DFT results

hexagonal Ti<sub>6</sub>GaPb [#187], neutral lead-on-titanium antisite defect (PbTi) (site 2 of 2), 24-atom cell, from the pure elements by r2SCAN (remark: doubtful: it includes the strain energy of another functional's geometry) => formation energy E<sub>f</sub> 1.17 eV
Pd6ZnHg [P-6m2], neutral Zn-on-Pd antisite (site 1 of 2), 24-atom cell, from the pure elements by PET-OMat-S (machine-learned potential) => formation energy E<sub>f</sub> -0.95 eV
cubic Cs<sub>2</sub>PtI<sub>6</sub> [#225], neutral missing cesium atom (VCs), 36-atom cell, from the pure elements by PBE (remark: doubtful: it includes the strain energy of another functional's geometry) => formation energy E<sub>f</sub> 3.83 eV
L12 Pd<sub>3</sub>Pt [#221], neutral platinum-on-palladium antisite defect (PtPd), 32-atom cell, Pd-rich by PET-OMat-S (machine-learned potential) => formation energy E<sub>f</sub> 0.09 eV
WMoAl10 [P312], neutral Al vacancy (site 5 of 5), 36-atom cell, from the pure elements by PET-MAD-S 1.6 (machine-learned potential) => formation energy E<sub>f</sub> 1.78 eV
trigonal YScGaN<sub>3</sub> [#156], neutral missing nitrogen atom (VN) (next to 3 Sc and 3 Y), 24-atom cell, from the pure elements by r2SCAN => formation energy E<sub>f</sub> 4.63 eV
tetragonal Pt<sub>5</sub>InPb [#123], neutral indium-on-platinum antisite defect (InPt) (12-fold site), 28-atom cell, from the pure elements by PET-OMat-S (machine-learned potential) => formation energy E<sub>f</sub> -0.11 eV
rhombohedral Mg<sub>5</sub>S<sub>4</sub>Te [#166], neutral missing magnesium atom (VMg) (site 2 of 3), 30-atom cell, from the pure elements by PBEsol => formation energy E<sub>f</sub> 2.74 eV
Mg4CdSe5 [Cm], neutral Se vacancy (site 1 of 5), 30-atom cell, from the pure elements by r2SCAN => formation energy E<sub>f</sub> 3.91 eV
trigonal Pb<sub>3</sub>SiGe<sub>2</sub>C<sub>6</sub> [#157], neutral missing carbon atom (VC) (next to 1 Ge and 3 Pb), 36-atom cell, from the pure elements by r2SCAN+rVV10 (remark: doubtful: it includes the strain energy of another functional's geometry) => formation energy E<sub>f</sub> -0.88 eV
Ti2Ta2C3 [R3m], neutral C vacancy (site 3 of 3), 28-atom cell, from the pure elements by PET-OMat-S (machine-learned potential) => formation energy E<sub>f</sub> 0.88 eV
trigonal WMoSe<sub>4</sub> [#164], neutral tungsten interstitial (W<sub>i</sub>), 36-atom cell, from the pure elements by MACE-MPA-0 (machine-learned potential) (remark: doubtful: it includes the strain energy of another functional's geometry) => formation energy E<sub>f</sub> 4.42 eV
WS<sub>2</sub>, neutral missing tungsten atom (VW) in a sheet, 36-atom cell, W-rich by PBE => formation energy E<sub>f</sub> 6.51 eV
cubic Li<sub>2</sub>Ca [#227], neutral hydrogen at an interstitial site (H<sub>i</sub>), 24-atom cell, Li-rich by PET-OMAD-S (machine-learned potential) => formation energy E<sub>f</sub> -0.68 eV
monoclinic Pb<sub>5</sub>S<sub>3</sub>Se<sub>2</sub> [#12], neutral missing sulfur atom (VS) (site 1 of 2), 30-atom cell, from the pure elements by SevenNet-l3i5 (machine-learned potential) => formation energy E<sub>f</sub> 1.71 eV
In2AlN3 [Cmc21], neutral In interstitial, 24-atom cell, from the pure elements by r2SCAN (remark: doubtful: it includes the strain energy of another functional's geometry) => formation energy E<sub>f</sub> 8.79 eV